Computed values

According to r2SCAN, Ir4 Nb5 Zn1 in P4/mmm, No. 123 has a ΔEf of -0.5 eV per atom. According to r2SCAN, As2 P3 Te1 Y6 in C2/m, No. 12 has a ΔEf of -1.8 eV per atom. According to r²SCAN+rVV10, C8H16LiNO in P-1 has a ΔEf of -0.2 eV per atom. At the r²SCAN+U+rVV10 level, MnInBrCl2 in P21/m shows a ΔEf of -1.2 eV per atom. According to r²SCAN+rVV10, Ca1 Cl6 Zr1 in C2/m, No. 12 has a ΔEf of -2.4 eV per atom. According to r2SCAN, Hf2AuAl in Amm2 has a ΔEf of -0.5 eV per atom. According to r2SCAN, C2 Ga1 S1 Sc4 in P-6m2, No. 187 has a ΔEf of -1.1 eV per atom. According to r2SCAN, Ag1 Cu2 O6 Te1 in C2/c, No. 15 has a ΔEf of -0.7 eV per atom. According to r²SCAN+U, Ag4 F8 Fe1 in C2/m, No. 12 has a ΔEf of -1.6 eV per atom. According to r2SCAN, La6RhIrIn2 in R-3 has a ΔEf of -0.6 eV per atom. According to r2SCAN, Cd2 Cl6 Li1 Na1 in R3, No. 146 has a ΔEf of -1.6 eV per atom. According to r2SCAN, Na1 O12 Ra4 Sb3 in Im-3m, No. 229 has a ΔEf of -2.3 eV per atom. At the r2SCAN level, Ni1 Pb3 Tb5 in P63/mcm, No. 193 shows a ΔEf of -0.7 eV per atom. According to r²SCAN+U, barium cuprate in P63/mmc, No. 194 has a ΔEf of -1.7 eV per atom. At the r2SCAN level, Sn6 V6 Zr1 in P6/mmm, No. 191 shows a ΔEf of -0.2 eV per atom. At the r²SCAN+rVV10 level, Bi2 La1 Pd1 in I4/mmm, No. 139 shows a ΔEf of -0.8 eV per atom. At the r2SCAN level, Al1 Cu2 Ni1 in Pmmn, No. 59 shows a ΔEf of -0.3 eV per atom. According to r²SCAN+rVV10, K2ScUTe4 in P2/m has a ΔEf of -1.4 eV per atom. According to r2SCAN, 2M-CaZrTi2O7 has a ΔEf of -3.5 eV per atom. Experiment gives CaZrTi2O7 (C2/c) a formation enthalpy of -3713.8 kJ/mol (zirconolite, 298.15 K, oxide melt solution calorimetry). At the r²SCAN+rVV10 level, C20H15NO3 in P-1, No. 2 shows a ΔEf of -0.2 eV per atom. According to r2SCAN, Li3 Mg2 O6 Ta1 in C2/m, No. 12 has a ΔEf of -2.8 eV per atom. According to r2SCAN, As1 Ge3 Ir4 Sr2 in P-4m2, No. 115 has a ΔEf of -0.7 eV per atom. According to r²SCAN+rVV10, Ag2 Cl8 Na1 Th1 in P2/m, No. 10 has a ΔEf of -1.6 eV per atom. At the r2SCAN level, PuP5 in P21/m shows a ΔEf of -0.6 eV per atom. At the r²SCAN+rVV10 level, Bi1 Cr1 In2 S6 in P21/m, No. 11 shows a ΔEf of -0.6 eV per atom. According to r²SCAN+rVV10, C13H14N4S in Pc has a ΔEf of 0.0 eV per atom. At the r²SCAN+U level, 2H delafossite copper(I) ferrite shows a ΔEf of -1.3 eV per atom. As measured, CuFeO2 (R-3m) has a formation enthalpy of -512.9 kJ/mol (298 K). According to r²SCAN+rVV10, Ca3 La1 Ni2 in C2/m, No. 12 has a ΔEf of -0.1 eV per atom. At the r²SCAN+rVV10 level, BaCa2MgCl8 in P2/m shows a ΔEf of -2.6 eV per atom. At the r2SCAN level, F12 Fr1 Hg3 Na4 in Im-3, No. 204 shows a ΔEf of -2.2 eV per atom. According to r²SCAN+U, F8 Np1 Rb1 Tl2 in I-4m2, No. 119 has a ΔEf of -3.0 eV per atom. According to r²SCAN+U, Ni3 O16 Te2 Ti3 in Cm, No. 8 has a ΔEf of -1.8 eV per atom.